DFT results

KScSnS3 (P2_1/m, No. 11) was studied in r²SCAN+rVV10, where its volume equals 24 Å³/atom. AgMg31Ti7NbN32 (P1, No. 1) was studied in r²SCANh, where its volume equals 12 Å³/atom.